With transition-state theory on optB88-vdW//r2SCAN+rVV10 (no better than guessing on published processes), we obtain for the initial uptake of MoOF4 after the inhibitor bis(dimethylamino)dimethylsilane (100 Pa; a layer with a one-molecule gap in each cell wherever it stays) on bare W(110) versus amorphous Si3N4 with 4.3 NH2 and 4.3 NH per nm² (precursor at 10 Pa) (remark: r2SCAN+rVV10 missed its lab check on sticking probabilities; first steps on ideal surfaces, not a film's selectivity; one patch of a glass that a learned potential made; the slab has a lower form; this approach missed its lab check on selectivity; uptake on W(110) may be too high) a log10 of the uptake rate on W(110) over that on Si3N4 (250 °C) of 0.0, a log10 of the uptake rate on W(110) over that on Si3N4 (400 °C) of 0.0 and a log10 of the uptake rate on W(110) over that on Si3N4 (550 °C) of 0.0.